DFT results

Formula  Case  Theory  Remark  E_t − E_v (+1/0), a-Al2SiO5 [eV]  CTL (+1/0) depth below the a-Al2SiO5 CBM [eV]  Energy of the 0/-1 transition level relative to the valence-band edge of GaN [eV]  Distance below the GaN CBM of the Fermi level at which charge states 0 and -1 have equal formation energy [eV]  E_t − E_v (0/-1), a-Al2SiO5 [eV]  CTL (0/-1) depth below the a-Al2SiO5 CBM [eV]
an N vacancy near the interface of Al2SiO5 on GaN(0001)  6.2 Å into the GaN from interface 2, the N face, (000-1), of GaN against Al2SiO5, at a site bonded to 4 Ga  HSE06  one site in one model; this method missed its lab check  3.93  1.79  3.06  0.15  4.01  1.71